Computed values

TASK on r2SCAN geometries predicts that Ia-3 In2O3 with 9.5×10²⁰ F atoms/cm³ occupying 2.08% of the O positions (periodic array of neutral dopants, at the undoped r2SCAN lattice, no spin-orbit coupling) (remark: the same calculation in HSE06 missed its lab check) has a computed change in the band gap on doping (between the host-like band edges) of -0.079 eV.

r²SCAN predicts that bulk Ge (Fd-3m) containing B_Ge defects at a site fraction of 1.85% (8.1×10²⁰ cm⁻³) (periodic array of neutral dopants, at the undoped r2SCAN lattice, no spin-orbit coupling, conduction band edge taken at L) (remark: the same calculation in HSE06 missed its lab check; the band edge that is followed isn't the host's outermost in this method) has a computed change in the band gap on doping (between the host-like band edges) of -0.031 eV.

r2SCAN on r2SCAN+rVV10 geometries gives 2H-MoTe2 (P63/mmc) with As on 2.08% of the Te sites (5.4×10²⁰ cm⁻³) (bulk layered crystal, periodic array of neutral dopants, at the undoped r2SCAN+rVV10 lattice, no spin-orbit coupling) (remark: the same calculation in HSE06 missed its lab check) a computed change in the band gap on doping (between the host-like band edges) of -0.098 eV.

TASK on r2SCAN geometries predicts that bulk InAs (F-43m) in which 3.7% of the arsenic sites are occupied by tellurium (impurity density 6.6×10²⁰ cm⁻³) (periodic array of neutral dopants, at the undoped r2SCAN+rVV10 lattice, no spin-orbit coupling) (remark: the same calculation in HSE06 missed its lab check) has a computed change in the band gap on doping (between the host-like band edges) of 0.027 eV.